DFT results

| crystal | space group | system | functional | remark | isotropic hyperfine coupling A_iso of the ⁷³Ge nucleus [MHz] | b(⁷³Ge) (hyperfine tensor with A∥ = a + 2b) [MHz] |
|---|---|---|---|---|---|---|
| zinc-blende SiGe | F-43m | C on Si's site next to a vacancy of Si, an ordered alloy, charge -1, spin 1/2, about Cs symmetry, nucleus: Ge with 1 C at 2.09 Å and 2 Si at 2.50 to 2.51 Å, 3.53 Å from the atom with the most spin | r²SCAN on HSE06 geometries | the ground state is unsure; may be spin-contaminated; rough, as it's sensitive to the k-mesh; the isotropic part lacks core polarization | 95.5 | 8.11 |